1. MgZrTa2O8 (P2): hybrid DFT (HSE06) calculated min. direct gap 5.503 eV
2. KH2N (I-4), at 2 GPa: revTPSS calculated min. direct gap 2.371 eV
3. rhombohedral LiNbO3 (R3c), started as R3c: mBJ calculated min. direct gap 4.229 eV; vs observed: smallest direct gap = 4.3 eV (single crystal, 298 K, direct transition)
4. trigonal GeBi2Sb2Te7 (P-3m1): HSE06@PBE (remark: doubtful: the step to a band edge, which was taken from another method's bands, may not hold here) calculated min. direct gap 0.446 eV